Compound & Space group & Case & Functional & DOS within ~0.2 eV of E$_{F}$ [states/eV per atom] \\
\hline
LaCu2Ga2 & P4/nmm & on the lattice of LaRh2Ga2 & GGA-PBEsol & 0.656 \\